Computed values

Formula; Symmetry; System; Method; Remark; Result
gas-phase dissociation ZnMe(NHtBu) → Zn(NHtBu) + CH3; -; -; r2SCAN-D4//ωB97X-D3(BJ); not checked against measurements; bond dissociation energy (BDE) at 0 K 3.01 eV
monoclinic HfO2; #14; Ti(i), net spin 0 μB at charge +2 and 1 μB at charge +1; hybrid DFT (HSE06); the spin is unsure; "total mass-weighted distortion ΔQ (+2/+1) 1.91 amu^½ Å; peak atomic displacement for the +2/+1 charge-state pair 0.14 angstrom"
gas-phase dissociative ionization e⁻ + InHMeCl → InHCl⁺ + CH3 + 2 e⁻; -; -; ωB97M-V//ωB97X-D3(BJ); not checked against measurements; thermochemical threshold at 0 K 10.08 eV
IrH(CO)3 adsorbate on Ir(111); -; -; r2SCAN+rVV10//rev-vdW-DF2; the same calculation in rev-vdW-DF2 missed its lab check; formation energy w.r.t. Ir(s) + CH4(g) + H2O(g) + H2(g) 3.75 eV
nucleophilic attack by F⁻(aq) on the SiON model cluster Si(NHSiH3)2(OH)-OSiH3 with rupture of the Si–O bond; -; 3 further explicit waters, etchant at 1 mol/L, associative path; ωB97M-V/SMD//B3LYP-D4; this method missed its lab check; "in vacuo electronic energy contribution to the free energy of activation at 25 °C -102.1 kJ/mol; implicit-solvent correction to the activation free energy at 25 °C 95.6 kJ/mol; zero-point correction to the Gibbs free energy barrier at 25 °C 12.1 kJ/mol; ΔH_therm contribution to ΔG‡(25 °C) -5.4 kJ/mol; ΔG‡ − ΔH‡ at 25 °C (entropic term, −TΔS‡) 68.4 kJ/mol"
Pca2_1 Hf0.5Zr0.5O2:(Gd,Si) with 12.5% Gd and 6.25% Si on the cation sublattice and 3.12% charge-compensating V_O on the O sublattice; -; stress-free, one quasi-random Hf13Zr13Gd4Si2O62 cell, lowest unconstrained path found for polarization reversal in 32 formula units; HSE06 on r2SCAN+rVV10 geometries; "a more distorted form of the stress-free polar phase is lower; 4f levels left out"; calculated band gap (at the transition state) 5.08 eV
ZnO:Ti (P63mc, [Ti] = 1.2×10²¹ cm⁻³, 2.78% of Zn sites); -; periodic array of neutral dopants, at the undoped r2SCAN lattice, no spin-orbit coupling; DFT (r2SCAN); not checked against measurements; electron–dopant scattering potential (rms matrix element × cell volume) for states 0.60 Å⁻¹ apart and 1.05 eV from the band edge 23 eV Å³
loss of one F atom from adsorbed SiCl3F to the surface, forming SiCl3* and F*, on Si-terminated Mo3Si(110); -; -; harmonic transition-state theory on optB88-vdW//rev-vdW-DF2; "the same calculation in rev-vdW-DF2 missed its lab check on barriers; DFT didn't follow the whole path"; "log10(k_f/s⁻¹) at 200 °C 7.0; log10(k_f/s⁻¹) at 300 °C 7.9; log10(k_f/s⁻¹) at 400 °C 8.5; log10 of the site-normalized backward rate constant in s⁻¹ at unit coverages, 300 °C 0.8; common logarithm of the reaction probability per molecule striking the surface from the gas at 300 °C -4.0"
CH3N(C)CH2CH2N(CH2)CH3 on Al/Ni-terminated NiAl(110); -; -; RPBE//rev-vdW-DF2; the same calculation in rev-vdW-DF2 missed its lab check; E_f [CH4(g)/NH3(g)/H2(g) reference] 9.51 eV
loss of one I atom from adsorbed SiI4 to the surface, forming SiI3* and I*, on Si-terminated NiSi2(111); -; -; rev-vdW-DF2; this method missed its lab check; apparent activation barrier, referenced to the gas-phase reactant -0.88 eV
H-covered Ge(001)-2×1; -; reaction SiHSiH3(g) + H* → SiH2(SiH3)* (insertion in a surface bond) at a surface Sn atom next to Ge, 2.56 nm² cell; RPBE//r2SCAN+rVV10; "not checked against measurements; a structure isn't fully relaxed"; reaction energy with the separated reactants as the zero of energy, to the product -2.62 eV
amorphous In-Ga-Zn oxide (In:Ga:Zn = 2:1:1); -; "Zn atom (neighbours O at 1.87, 1.88 and 1.99 Å; nearest metal Ga at 2.98 Å; 1.96 Å from the defect) at an O vacancy (charge +1; the missing O was bonded to 1 Ga and 2 Zn; nearest metals Ga at 1.8 Å, Zn at 2.0 Å, Zn at 2.8 Å, Zn at 3.0 Å and Zn at 3.3 Å)"; LAK on r2SCAN geometries; "not checked against measurements; a learned potential made the glass; the isotropic part lacks core polarization; this form is never the stable one in HSE06"; "Fermi contact term a_iso for ⁶⁷Zn 10.0 MHz; zinc-67 principal hyperfine parameter A of smallest magnitude 0.3 MHz; principal ⁶⁷Zn hyperfine coupling constant of intermediate magnitude 7.3 MHz; ⁶⁷Zn hyperfine coupling A_zz (largest-magnitude principal value) 22.5 MHz"
freestanding ZrO2 membrane with (111) faces and 5 cation layers, derived from the monoclinic P21/c polymorph; -; with 1 NH3 taken up on each face per 49 Å² cell; one-shot HSE06 on r2SCAN+rVV10 orbitals and geometries; "not checked against measurements; sensitive to the arrangement of H; the k-mesh can miss a band edge"; E_ea relative to the bulk conduction-band edge (mean of both sides) 1.48 eV
heavily arsenic-doped 4H-SiC (P6_3mc) with 1.56% silicon-site substitution (7.6×10²⁰ cm⁻³); -; periodic array of neutral dopants, site beside 4 C (quasi-cubic), at the undoped r2SCAN lattice, site symmetry 3m, no spin-orbit coupling; DFT (r2SCAN); "the same calculation in HSE06 missed its lab check; another form is close in energy, and other methods may prefer it"; "m*_opt (undoped host, rigid bands, same electron concentration) 0.420 m0; unscreened plasma frequency ħω_p (rigid-band model of the undoped host, same electron density) 1.57 eV"
the fcc Ir(111) / 7 atomic planes of Ta-terminated rock-salt TaN(111) / fcc Ir(111) junction; -; listed from the bottom up, matched at 4:3:4 surface cells, strained by up to 0.7%, each crystal's close-packed rows turned from the last one's by 30° then 30°, the two leads twinned; DFT (r2SCAN); an idealized interface; "σ_Bader(Ir, bottom) -7.6 e/nm²; net sheet charge density of the TaN (Bader partitioning) 15.2 e/nm²; upper iridium net Bader charge per unit area -7.6 e/nm²"
gaseous ZnH(NH2); -; name: amidohydridozinc; binary-encounter-Bethe (BEB) theory on Hartree-Fock orbitals with an ωB97M-V threshold; not checked against measurements; "total ionisation cross section σ_ion for 70 eV electrons 6.00 Å²; total ionisation cross section σ_ion for 100 eV electrons 5.95 Å²; total ionisation cross section σ_ion for 200 eV electrons 5.03 Å²; total ionisation cross section σ_ion for 500 eV electrons 3.25 Å²; total ionisation cross section σ_ion for 1000 eV electrons 2.09 Å²"
a-InGaZnO (In:Ga:Zn = 3:1:2); -; "H atom (of a hydroxyl; nearest O at 0.992 and 1.72 Å; its O has Ga at 1.92 Å (which has 5 O), Zn at 2.07 Å (4 O), In at 2.52 Å (5 O)) at interstitial H (charge +1; as a hydroxyl; nearest metals Zn at 2.3 Å, Ga at 2.4 Å, Zn at 2.7 Å, In at 2.8 Å and Ga at 2.9 Å)"; HSE06 on r2SCAN geometries; "such values missed their lab check, which had only other elements; a learned potential made the glass"; "²H C_Q 0.218 MHz; η (EFG) 0.05"
(OH + H)/Si0.5Ge0.5(100) (one Si–OH and one Ge–H per dimer, alternate sides of the row); -; etch step (*Ge)(*GeH)(*Si)Si(OH) + HF(g) + HF(g) → (*GeH)(*Si)SiF(OH) + *GeH + HF(g) (HF breaking the Si-Ge back bond, with a second HF as the proton's relay), at the Si that starts bonded to O at 1.66, Si at 2.36, Ge at 2.39 and Ge at 2.47 Å, whose 2.39 Å bond breaks, 1.22 nm² cell; r2SCAN+rVV10; one random arrangement of the alloy; "zero-point contribution to the activation barrier measured from the adsorbed reactant -0.16 eV; zero-point vibrational energy (ZPVE) contribution to the transition state energy relative to isolated reactants 0.01 eV; ZPVE correction to ΔE_coads of the two molecules in the pre-reaction state 0.17 eV; ZPE contribution to the overall reaction energy (reactants and products both separated) 0.02 eV"
WC; P-6m2; Co migration by the vacancy mechanism, on C's site, paired with a vacancy of C; optB86b-vdW on r2SCAN geometries; "not checked against measurements; activation energies built on it missed their lab check"; "migration barrier within the (001) plane 3.10 eV; upper limit on the migration energy for diffusion in all three dimensions 4.75 eV; highest saddle-point energy for solute jumps, relative to the most stable solute–vacancy pair 3.10 eV"
interstitial fluorine in amorphous indium zinc oxide (In:Zn = 1:2); -; at a site where it rests at charge -1 as a fluoride ion, with F bonded to Zn at 1.88 Å, Zn at 2.26 Å, Zn at 2.30 Å, Fermi level at the conduction band minimum, against ½F2; DFT (r2SCAN); "a learned potential made the glass; not checked against measurements; one site in one model"; formation energy of the defect in the -1 charge state -2.53 eV
Rh(111)-supported W6 cluster; -; lowest flat-lying form; DFT-PBEsol; -; "shortest W-W distance in the cluster 2.59 angstrom; shortest bond length to surface Rh 2.44 angstrom; Bader charge transfer from the cluster to the support (positive when the cluster loses electrons) 2.30 e; sum of the Hirshfeld spin moments of the cluster atoms 0.0 μ_B; E_adh (vs. isolated cluster at its as-adsorbed geometry, positive if bound) 24.41 eV"
low-density amorphous InGaZnO4 (4.75 g/cm³); -; "O atom (bonded to 1 In, 1 Ga and 1 Zn; to 1 In, 1 Ga and 2 Zn without the defect; 2.56 Å from the defect) at an O vacancy (charge +2; the missing O was bonded to 1 In, 1 Ga and 1 Zn; nearest metals Zn at 2.3 Å, In at 3.3 Å, Ga at 3.3 Å and In at 3.6 Å)"; DFT (r2SCAN); "such values missed their lab check; a learned potential made the glass"; "electric quadrupole coupling constant C_Q of the O-17 nucleus -3.45 MHz; η (EFG) 0.67"
coincidence interface of tetragonal WSi2(110) with Ti-terminated TiN(111); -; matched at 4:9 surface cells, rotated by 0.2°, TiN strained by 1.2% and 0.4%; r2SCAN+rVV10; "not checked against measurements; an idealized interface"; work of separation for cleavage within the WSi2, with its interfacial layer left attached 4.88 J/m2
CH3CH(CH2)CH3 on Al/Co-terminated CoAl(110); -; -; RPBE//rev-vdW-DF2; the same calculation in rev-vdW-DF2 missed its lab check; formation energy with CH4(g) and H2(g) as reference states 3.37 eV